{"formula": "ordered Ga0.875Al0.125Sb", "sg": "F-43m", "case": "paired Al-on-Ga and Ga-on-Al antisites, charge: 0", "xc": "r²SCAN+rVV10", "defect formation energy E_form of a closely spaced antisite pair [eV]": -0.01}
{"formula": "ordered In0.5Ga0.5As", "sg": "P-4m2", "case": "Na(i) migration, ordered zinc-blende, q=+1", "xc": "HSE", "migration barrier in the (0 0 1) plane [eV]": 0.81}
{"formula": "FeO11P3", "sg": "C2/c", "case": "(010) face, terminated by O (out of PO3), with 2 O, 2 O (out of PO3), 2 P, a half layer of O, 2 O, PO (out of PO3), 2 O, 2 Fe, 2 O, 2 O, PO2 (out of PO3) and 2 P beneath", "xc": "r²SCAN+U", "magnetic moment within the atomic spheres of the uppermost Fe atoms [μ_B]": 3.93}
{"formula": "Al4O8Si", "sg": "C2/m", "case": "point defect V(Si)", "xc": "r²SCAN with HSE06 band edges", "remark": "further charges may be stable", "free-to-bound emission linewidth at room temperature (electron capture in charge state -3) [eV]": 0.81}